DFT results

BaRbPS₄ in Pnma, No. 62 by r2SCAN => electronic permittivity by r2SCAN 3.92
Sn4SF6 in R3 by r2SCAN => electronic permittivity by r2SCAN 4.62
BeLiCl₃ in C222₁, No. 20 by r2SCAN => electronic permittivity by r2SCAN 2.52
radium azide in I422, No. 97 by r2SCAN => electronic permittivity by r2SCAN 2.74